First-principles data

With HSE06, we obtain for F-decorated O vacancy near the interface of amorphous HfO2 on amorphous InGaZn4O7 (d_int = 2.7 Å (in a-InGaZn4O7, from interface #1)) (remark: one site in one model; includes a wider rearrangement of the stack; a lower structure may be missing; not checked against measurements) an E_b (positive if bound) vs. interstitial F 6.1 Å into amorphous InGaZn4O7, E_F at the valence band maximum of amorphous InGaZn4O7 of 1.10 eV, a fluorine binding energy with respect to interstitial F 6.1 Å into amorphous InGaZn4O7 (positive = bound), Fermi level in the middle of the amorphous InGaZn4O7 band gap of 1.10 eV and an E_b (positive if bound) vs. interstitial F 6.1 Å into amorphous InGaZn4O7, E_F at the conduction band minimum of amorphous InGaZn4O7 of 1.10 eV.